DFT-r2SCAN run on Ag4InSc5 (P4/mmm, no. 123) finished: modulus of rigidity = 35.3 GPa, Young modulus = 93.1 GPa, Poisson's ratio σ = 0.32, ρ = 6.27 g/cc, bulk modulus −V(∂P/∂V) = 85.6 GPa, universal anisotropic index = 1.2
r2SCAN+rVV10 run on C10H8Br2CdI2N2 (P21/c, no. 14) finished: ⟨V_Bader⟩(N) = 14.4 Å3, ⟨V_Bader⟩(H) = 6.4 Å3, ⟨V_Bader⟩(Cd) = 17.4 Å3, ⟨V_Bader⟩(C) = 11.0 Å3, ⟨V_Bader⟩(I) = 45.5 Å3, ⟨V_Bader⟩(Br) = 38.7 Å3
r2SCAN+rVV10 run on CoGa2Se4 (P-3m1, no. 164) finished: absorptive part ε2 of the interband dielectric function averaged from 800 to 2500 nm = 1.8
r2SCAN+rVV10 run on C14H16CdN2O6 (P21/c) finished: effective mass of electrons at an angle of 8° to the normal of the (100) plane = 9.5 m₀, electron effective mass along b = 28 m₀, electron effective mass in a direction tilted 8 degrees from the c axis = 30 m₀
r2SCAN+U+rVV10 run on Cl6CsPuV (P312, no. 149) finished: shortest V–Cl bond length = 2.51 Å, shortest Pu–Cl bond length = 2.72 Å, shortest Cs–Cl bond length = 3.42 Å
r2SCAN+U+rVV10 shifted to the HSE06 gap run on BiI6RbV (P312, no. 149) finished: ordinary-ray index of refraction at a wavelength of 589 nm = 2.34, index of refraction for c-polarized light (589 nm) = 2.22
DFT-r2SCAN run on Hf5In5Ti2 (C2/m, no. 12) finished: average volume per atom = 21.0 Å^3/atom
DFT-r2SCAN run on Pd2Cu3Ga8 (Cmmm) finished: CIELAB lightness L* = 85, a* = -1, CIELAB b* = -1, CIELAB chroma C* = 1